Calculations on the reaction cyclo[CCCH2CH2CCCHCH]* → CCH2CH2CCCHCHC* on Ru(0001) with rev-vdW-DF2 yield a C···C distance in the TS, breaking bond of 1.97 Å, an abs(ν_imag) at the TS, rigid slab of 301 1/cm, a total net Bader charge of the adsorbed species in the TS geometry of -1.19 e and an E_ZPE(TS) − E_ZPE(IS) of -0.07 eV.
With rev-vdW-DF2, we obtain for the surface reaction CF₃CO_ads → CF₃_ads + CO_ads over Rh(111) a C···C distance in the TS, breaking bond of 2.02 Å, an abs(ν_imag) at the TS, rigid slab of 370 1/cm, a total net Bader charge of the adsorbed species in the TS geometry of -0.56 e and an E_ZPE(TS) − E_ZPE(IS) of -0.07 eV.
Calculations on the reaction C2H2* → 2 CH* on Ni/Si-terminated NiSi(010) (axes b < a < c) with rev-vdW-DF2 (remark: the barrier may be too low, as DFT didn't follow the whole path) yield a C···C distance in the TS, breaking bond of 2.19 Å, an abs(ν_imag) at the TS, rigid slab of 161 1/cm, a total net Bader charge of the adsorbed species in the TS geometry of -2.23 e and an E_ZPE(TS) − E_ZPE(IS) of -0.08 eV.
With rev-vdW-DF2, we obtain for C₂H₆(a) → 2 CH₃(a) over Mo(111) a C···C distance in the TS, breaking bond of 2.17 Å, an abs(ν_imag) at the TS, rigid slab of 488 1/cm, a total net Bader charge of the adsorbed species in the TS geometry of -0.48 e and an E_ZPE(TS) − E_ZPE(IS) of -0.23 eV.